DFT results

Ge2PbSiN4O2 in No. 1 by PBEsol+D3(BJ) (remark: doubtful: the cell and its end members may not have kept one structure) -> ΔE_mix vs. Cm GeSiN2O and Cm GePbN2O -1.964 meV per atom